- Mg₂Ir₂Si₃ (space group C2/m): r2SCAN single-crystal elastic constant C44 94.7 GPa, single-crystal elastic constant C55 86.1 GPa, single-crystal elastic constant C66 56.7 GPa, single-crystal elastic constant C15 18.8 GPa, single-crystal elastic constant C25 -4.1 GPa, single-crystal elastic constant C35 53.5 GPa
- ScRh₂Ge₂ (space group I4/mmm): r2SCAN mean Sc Bader volume 12.2 Å³, mean Rh Bader volume 18.6 Å³, mean Ge Bader volume 16.8 Å³